* Cs3RbCa2F9 (space group P-3m1): r2SCAN 5p-projected electron count per Cs site in the occupied bands 5.9, barycentre of the filled part of the Cs 5p band referenced to the Fermi energy -4.78 eV, 4p-projected electron count per Rb site in the occupied bands 5.9, barycentre of the filled part of the Rb 4p band referenced to the Fermi energy -6.50 eV, 2p-projected electron count per F site in the occupied bands 5.7, barycentre of the filled part of the F 2p band referenced to the Fermi energy -0.72 eV
* ZnTeO3 (space group P2_1/c): r2SCAN average Bader volume per Zn atom 10.4 Å3, average Bader volume per Te atom 19.2 Å3, average Bader volume per O atom 14.4 Å3